{"compound": "ordered WS1.75Se0.25", "space_group": "Pm, no. 6", "system": "+0.5% uniaxial strain along [010]", "method": "PBE+D3(BJ)", "unit-cell parameter a [Å]": 5.479, "lattice parameter b [Å]": 3.184, "lattice constant c [Å]": 12.22, "density [g/cm^3]": 8.092, "average nearest-neighbor distance [Å]": 2.416, "smallest first-neighbour distance of selenium [Å]": 2.528}